Calculated properties

According to HSE06, substitutional technetium on the germanium site (Tc_Ge) in tetragonal GeO2 (charge -1, S = 1, approximately D2h symmetry) has a net unpaired spin on all germanium atoms combined of 0.01 electrons, a net unpaired spin on all oxygen atoms combined of 0.36 electrons and a net unpaired spin on all technetium atoms combined of 1.62 electrons.

At the PBEsol on HSE06 geometries level, Se on Si's site in zinc-blende SiGe [F-43m] (an ordered alloy, charge +1, spin 1/2, about Td symmetry) shows a net unpaired spin on all germanium atoms combined of 0.66 electrons, a net unpaired spin on all selenium atoms combined of 0.05 electrons and a net unpaired spin on all silicon atoms combined of 0.29 electrons.